compound; system; functional; remark; result
an isolated pair of neutral B and Ti atoms; lowest electronic state found, relative to the separate atoms; scalar-relativistic r²SCAN; not checked against measurements; "interaction energy ΔE_int at 0.35 Å 724.4 eV; interaction energy ΔE_int at 0.4 Å 519.4 eV; interaction energy ΔE_int at 0.45 Å 385.3 eV; interaction energy ΔE_int at 0.5 Å 292.8 eV"
single gas-phase pair of neutral Te and I atoms; lowest electronic state found, relative to the separate atoms; scalar-relativistic PBE0; not checked against measurements; "interaction energy ΔE_int at 1.4 Å 67.68 eV; interaction energy ΔE_int at 1.5 Å 46.47 eV; interaction energy ΔE_int at 1.6 Å 31.45 eV; interaction energy ΔE_int at 1.8 Å 13.18 eV; interaction energy ΔE_int at 2 Å 4.171 eV; interaction energy ΔE_int at 2.2 Å -0.014 eV"
an isolated pair of neutral Fe and W atoms; lowest electronic state found, relative to the separate atoms; scalar-relativistic ωB97M-V; not checked against measurements; "interaction energy ΔE_int at 0.3 Å 10525.5 eV; interaction energy ΔE_int at 0.35 Å 6973.6 eV; interaction energy ΔE_int at 0.4 Å 4710.8 eV; interaction energy ΔE_int at 0.45 Å 3274.3 eV; interaction energy ΔE_int at 0.5 Å 2340.7 eV; interaction energy ΔE_int at 0.6 Å 1259.5 eV"
single gas-phase pair of neutral Be and V atoms; lowest electronic state found, relative to the separate atoms; scalar-relativistic MP2; not checked against measurements; "interaction energy ΔE_int at 1.4 Å 4.496 eV; interaction energy ΔE_int at 1.5 Å 2.686 eV; interaction energy ΔE_int at 1.6 Å 1.947 eV; interaction energy ΔE_int at 1.8 Å 0.499 eV; interaction energy ΔE_int at 2 Å -0.286 eV"
single gas-phase pair of neutral Kr and Tc atoms; lowest electronic state found, relative to the separate atoms; scalar-relativistic ωB97M-V; not checked against measurements; "interaction energy ΔE_int at 1.3 Å 54.51 eV; interaction energy ΔE_int at 1.4 Å 36.34 eV; interaction energy ΔE_int at 1.5 Å 24.39 eV; interaction energy ΔE_int at 1.6 Å 16.44 eV; interaction energy ΔE_int at 1.8 Å 7.510 eV; interaction energy ΔE_int at 2 Å 3.480 eV"
single gas-phase pair of neutral Ne and Ta atoms; lowest electronic state found, relative to the separate atoms; scalar-relativistic MP2; "not checked against measurements; lacks spin-orbit coupling, which matters here"; "interaction energy ΔE_int at 2.4 Å 0.393 eV; interaction energy ΔE_int at 2.6 Å 0.251 eV; interaction energy ΔE_int at 2.8 Å 0.156 eV; interaction energy ΔE_int at 3 Å 0.092 eV"
single gas-phase pair of neutral Rh and Cd atoms; lowest electronic state found, relative to the separate atoms; scalar-relativistic PBE0; not checked against measurements; "interaction energy ΔE_int at 0.8 Å 588.4 eV; interaction energy ΔE_int at 0.9 Å 360.0 eV; interaction energy ΔE_int at 1 Å 230.3 eV; interaction energy ΔE_int at 1.1 Å 150.0 eV; interaction energy ΔE_int at 1.2 Å 98.23 eV; interaction energy ΔE_int at 1.3 Å 64.29 eV"
single gas-phase pair of neutral Ca and Au atoms; lowest electronic state found, relative to the separate atoms; scalar-relativistic Hartree-Fock; not checked against measurements; "interaction energy ΔE_int at 0.3 Å 9012.8 eV; interaction energy ΔE_int at 0.35 Å 6059.2 eV; interaction energy ΔE_int at 0.4 Å 4179.5 eV; interaction energy ΔE_int at 0.45 Å 2952.9 eV; interaction energy ΔE_int at 0.5 Å 2142.1 eV; interaction energy ΔE_int at 0.6 Å 1204.9 eV"
single gas-phase pair of neutral Mg and Si atoms; lowest electronic state found, relative to the separate atoms; scalar-relativistic LDA; not checked against measurements; "interaction energy ΔE_int at 1.4 Å 11.98 eV; interaction energy ΔE_int at 1.5 Å 8.450 eV; interaction energy ΔE_int at 1.6 Å 5.591 eV; interaction energy ΔE_int at 1.8 Å 1.790 eV; interaction energy ΔE_int at 2 Å -0.217 eV; interaction energy ΔE_int at 2.2 Å -1.142 eV"
single gas-phase pair of neutral Ar and Tl atoms; lowest electronic state found, relative to the separate atoms; scalar-relativistic Hartree-Fock; "not checked against measurements; lacks spin-orbit coupling, which matters here"; "interaction energy ΔE_int at 1 Å 175.9 eV; interaction energy ΔE_int at 1.1 Å 118.9 eV; interaction energy ΔE_int at 1.2 Å 81.96 eV; interaction energy ΔE_int at 1.3 Å 57.16 eV; interaction energy ΔE_int at 1.4 Å 40.17 eV; interaction energy ΔE_int at 1.5 Å 28.39 eV"
single gas-phase pair of neutral Ar and Sb atoms; lowest electronic state found, relative to the separate atoms; scalar-relativistic r²SCAN; not checked against measurements; "interaction energy ΔE_int at 2 Å 4.621 eV; interaction energy ΔE_int at 2.2 Å 2.792 eV; interaction energy ΔE_int at 2.4 Å 1.994 eV; interaction energy ΔE_int at 2.6 Å 1.139 eV; interaction energy ΔE_int at 2.8 Å 0.632 eV; interaction energy ΔE_int at 3 Å 0.343 eV"
an isolated pair of neutral V and Sb atoms; lowest electronic state found, relative to the separate atoms; scalar-relativistic ωB97M-V; not checked against measurements; "interaction energy ΔE_int at 0.25 Å 11839.8 eV; interaction energy ΔE_int at 0.3 Å 7616.2 eV; interaction energy ΔE_int at 0.35 Å 5135.3 eV; interaction energy ΔE_int at 0.4 Å 3599.2 eV; interaction energy ΔE_int at 0.45 Å 2611.1 eV; interaction energy ΔE_int at 0.5 Å 1935.3 eV"